HSE06 run on O on N's site with added H near the interface of Al2O3 on GaN(0001), interface 1 (Al2O3 on Ga-polar GaN(0001)), 4.1 Å into the GaN (remark: one site in one model; the passivant doesn't stay bonded at the defect; its depth differs with its charge; not checked against measurements) finished: binding energy of H relative to an interstitial H 5.1 Å into the GaN, EF at the VBM of GaN (positive = bound) = 0.41 eV, energy gained by moving H from an interstitial site 5.1 Å into GaN to the bound site, EF at the gap centre of GaN = 0.41 eV